Calculated properties

We ran DFT-r2SCAN on orthorhombic Rh4SbSn (Cmcm, no. 63) and found that its formation enthalpy is -0.34 eV per atom.
We ran rev-vdW-DF2 on Pd2AuTe6 (P-31m) and found that its formation enthalpy is -0.25 eV per atom.